Calculated properties

We ran r2SCAN on MoNi5Pt6 in Cmmm and found that its Mo-site field-gradient asymmetry parameter is 0.32.
We ran r2SCAN on Cs2PbHgO4 in C2 and found that its electric field gradient (EFG) V_zz at mercury nuclei is -53.6 ×10²¹ V/m², its Hg-site field-gradient asymmetry parameter is 0.01, its unsigned quadrupole coupling constant (QCC) of Hg is 502 MHz and its highest Hg NQR frequency is 251 MHz.
When monoclinic nickel diphosphide (on the r2SCAN structure) is calculated with G₀W₀@r²SCAN, the calculated E_g is 0.6 eV. Experimentally, NiP2 (C2/c) has a band gap of 0.5 eV (monoclinic, polycrystal, thermal gap extrapolated to 0 K, resistivity vs temperature).
We ran r²SCAN+rVV10 and r²SCAN on ZnSnSbP in Cc and found that its effective mass of the hole polaron is 0.17 m_0.
We ran r2SCAN on Sr5Si2N6 in C2/c and found that its effective mass of the hole polaron is 3.9 m_0.
We ran HSE06 on a random solid solution of Lu2Ru0.75Ti1.25O7 in Fd-3m and found that its calculated E_g is 2.1 eV.
We ran r2SCAN on the Mössbauer signal from 197Au nuclei in Y3Pt8Au in R3m and found that its gold quadrupole splitting Δ is -0.14 mm/s, its electric field gradient (EFG) V_zz at gold nuclei is -1.36 ×10²¹ V/m² and its Au-site field-gradient asymmetry parameter is 0.00.
When CaPt4Tl in F-43m is calculated with r2SCAN, the electric field gradient (EFG) V_zz at platinum nuclei is -27.4 ×10²¹ V/m² and the Pt-site field-gradient asymmetry parameter is 0.00.
When cinnabar (mercury sulfide) is calculated with r²SCAN+rVV10, the rms displacement of Hg along c at 298 K is 0.129 Å, the √⟨u_⊥c²⟩ of Hg at 298 K is 0.142 Å, the rms displacement of S along c at 298 K is 0.122 Å and the √⟨u_⊥c²⟩ of S at 298 K is 0.127 Å.
When PdSbF6 in Fm-3m is calculated with r2SCAN, the spin stiffness D is 1970 meV Å² and the exchange stiffness is 5.6 pJ/m.
When I-42d ZnSiAs2(110) on F-43m SiGe(110) is calculated with r²SCAN+rVV10 (remark: not checked against measurements), the valence band lineup (ZnSiAs2 measured from SiGe) is -0.46 eV and the conduction band lineup (ZnSiAs2 measured from SiGe) is 0.18 eV.
When Ba3Fe2WO9 in P-3m1 is calculated with r²SCAN with spin–orbit coupling, the Fe orbital magnetic moment (spin quantization axis along c) is 0.020 μB and the Fe orbital moment for magnetization along the a axis is 0.019 μB.
When BaAgAuIn in R3m is calculated with r2SCAN, the electric field gradient (EFG) V_zz at gold nuclei is 26.9 ×10²¹ V/m², the Au-site field-gradient asymmetry parameter is 0.00, the unsigned quadrupole coupling constant (QCC) of Au is 356 MHz and the highest Au NQR frequency is 178 MHz.
When SrFe2In3 in Cmcm is calculated with r²SCAN with spin–orbit coupling, the Fe orbital magnetic moment (spin quantization axis along c) is 0.083 μB.
When MgCrP2O7 in P-1 is calculated with r²SCAN with spin–orbit coupling, the orbital contribution to the Cr magnetic moment with spins oriented along [0.03 1 0.09] is -0.011 μB.
When Ti on Sc's site in CaSc2TiO6 in R3 (site 3a at 0 0 0.22) is calculated with DD-RSH-CAM (remark: further charges may be stable), the (0/+1) donor level below the conduction band is 1.82 eV.
We ran r2SCAN on Rb2RuF8 in C2/m and found that its electron density-of-states effective mass is 26 m_0, its conduction band effective density of states N_c at 300 K is 3.3e+21 per cm³, its spacing of the two lowest conduction bands in the spin channel of the CBM is 0.09 eV, its separation between E_c↑ and E_c↓ is 0.00 eV and its effective valence band density of states (300 K) is 2.4e+21 per cm³.
When CrRh2Pt8 in C2/m is calculated with r²SCAN with spin–orbit coupling, the orbital contribution to the Cr magnetic moment with spins oriented along [−0.01 0 1] is 0.118 μB, the orbital contribution to the Rh magnetic moment with spins oriented along [−0.01 0 1] is 0.009 μB and the Rh orbital moment for magnetization along the b axis is 0.014 μB.
When mobile electrons in Bi4Te3S3 in R3m is calculated with r²SCAN with spin–orbit coupling (remark: The undoped crystal's own electrons and holes change the coefficient by 10 μV/K or more up to 10¹⁹ per cm³ at 300 K, up to 10²⁰ at 600 K and up to 10²⁰ at 900 K, and the second set's often at heavier doping and lower temperature too. Those values, of which some even have their sign reversed, hang on the gap, and on giving electrons and holes the same relaxation time. r2SCAN usually makes a gap too narrow. HSE06 gives these bands a gap of 0.03 eV), the Seebeck coefficient at 300 K and a carrier concentration of 1e+18 cm⁻³ is 2 μV/K.
We ran r2SCAN on NiPtGa6 in C2/m and found that its electric field gradient (EFG) V_zz at platinum nuclei is 10.6 ×10²¹ V/m² and its Pt-site field-gradient asymmetry parameter is 0.64.
We ran r2SCAN on MnIr3 in Pmmm and found that its Mn-site field-gradient asymmetry parameter is 0.20.
When holes in the valence band of Ti3AlC2 (titanium aluminum carbide 312) in P6_3/mmc is calculated with HSE06 with spin–orbit coupling, the peak τ-scaled power factor σS²/τ at 300 K is 3.0 ×10¹⁰ W/(m K² s), the peak τ-scaled power factor σS²/τ at 600 K is 6.2 ×10¹⁰ W/(m K² s) and the peak τ-scaled power factor σS²/τ at 900 K is 7.1 ×10¹⁰ W/(m K² s).
We ran r²SCAN with independent particles and G0W0's gap, where absorption reaches 1 per μm on delafossite copper aluminum oxide in R-3m (on the r2SCAN structure) (remark: by direct transitions alone, 0.50 eV above the indirect gap) and found that its calculated optical gap is 3.92 eV.
When Cu2HgGeTeS3 in Cm is calculated with GW (G₀W₀@HSE06), the calculated smallest direct gap is 1.05 eV, the calculated band gap with SOC is 1.03 eV and the calculated E_g^dir (with SOC) is 1.03 eV.
When mobile electrons in MoCr2Si6 in C222 is calculated with HSE06 with spin–orbit coupling, the Seebeck coefficient at 300 K and a carrier concentration of 1e+18 cm⁻³ is -551 μV/K, the Seebeck coefficient at 300 K and a carrier concentration of 1e+19 cm⁻³ is -354 μV/K, the Seebeck coefficient at 300 K and a carrier concentration of 1e+20 cm⁻³ is -174 μV/K and the Seebeck coefficient at 300 K and a carrier concentration of 1e+21 cm⁻³ is -70 μV/K.
When CaLaY2Co in P4/mmm is calculated with r2SCAN, the ρλ along the worst axis is 26.5 ×10⁻¹⁶ Ω m².
When the Mössbauer signal from 197Au nuclei in FeAuBr5 in C2/c is calculated with r²SCAN+rVV10, the gold quadrupole splitting Δ is 1.33 mm/s, the electric field gradient (EFG) V_zz at gold nuclei is 10.9 ×10²¹ V/m² and the Au-site field-gradient asymmetry parameter is 0.98.
When Al5As3S3 in Pmm2 is calculated with r2SCAN, the one-dimensional rms displacement of Al atoms at 298 K is 0.095 Å, the one-dimensional rms displacement of As atoms at 298 K is 0.088 Å and the one-dimensional rms displacement of S atoms at 298 K is 0.104 Å.
We ran r²SCAN with HSE06 band edges on Cu_i in ZrF4 (zirconium tetrafluoride) in P2_1/c (in the growth that favours it most) (remark: further charges may be stable) and found that its defect formation energy at mid-gap is 0.55 eV.
When Pu2N2F7 in Cmmm is calculated with r²SCAN+rVV10, the 2p orbital population per F atom (occupied states) is 5.5 and the occupied F 2p band centre relative to the VBM is -5.30 eV.
We ran r²SCAN+rVV10 on Ba3IrZn in P2_1/m and found that its electric field gradient (EFG) V_zz at iridium nuclei is -15.0 ×10²¹ V/m², its Ir-site field-gradient asymmetry parameter is 0.25, its unsigned quadrupole coupling constant (QCC) of Ir is 295 MHz and its highest Ir NQR frequency is 149 MHz.
We ran r2SCAN on the Mössbauer signal from 193Ir nuclei in AgIrF5 in C2/c and found that its iridium quadrupole splitting Δ is -3.16 mm/s, its electric field gradient (EFG) V_zz at iridium nuclei is -20.1 ×10²¹ V/m² and its Ir-site field-gradient asymmetry parameter is 0.35.